Q: What does r²SCAN give for TiSn2O6 (C2) (remark: doubtful)?
A: The electron effective mass is 0.89 m_e.

Task: estimate the GW (G0W0@PBEsol) result for Na3OCl (Pm-3m) (+2% biaxial strain in the (111) plane).
Answer: calculated energy gap 3.96 eV

Q: What does MACE-MPA-0 (machine-learned potential) give for fergusonite LaNbO4 (C2/c) (+1% biaxial strain in the (010) plane)?
A: The strain energy per atom is 1.929 meV per atom and the mean in-plane normal stress in the tension-positive convention is 2.109 GPa.

Q: What does GGA-PBE give for Co1 Pd1 Ru1 Si6 (I4mm, #107) (+3.6% biaxial strain in the (110) plane)?
A: The lattice parameter a is 3.826 Å, the c-axis lattice parameter is 18.62 Å, the volumetric mass density is 5.316 g/cm^3, the mean nearest-neighbor separation is 2.405 Å, the shortest bond length from Ru to its first coordination sphere is 2.462 Å and the maximum first-shell bond length around ruthenium is 2.502 Å.

Task: estimate the GGA-PBEsol result for Ba2 Bi1 O6 Ta1 (Amm2, #38) (on the lattice of Pb2BiTaO6) (remark: doubtful).
Answer: hole effective mass (harmonic mean over directions) 0.316 m_e

Task: estimate the Stillinger-Weber (force field) result for Cd6S3SeTe2 (P3m1) (+0.75% uniaxial strain along [11-20]).
Answer: strain energy per atom 0.337 meV per atom and uniaxial stress σ (positive in tension) 0.521 GPa

Q: What does vdW-DF-C09 give for Ge1 Mg1 N2 (R-3m, #166) (-2% biaxial strain in the (0001) plane)?
A: The V/N is 9.4 Å³ per atom.

Measurements on unstrained HfO2 (monoclinic, P21/c) find a highest zone-centre phonon of 774 cm⁻¹ (highest Raman-active mode, Raman spectroscopy).
Q: What does GGA-PBEsol give for tetragonal HfO2 (-2% biaxial strain in the (001) plane) (remark: without LO-TO splitting)?
A: The maximum zone-center phonon frequency (no LO-TO splitting) is 717 1/cm.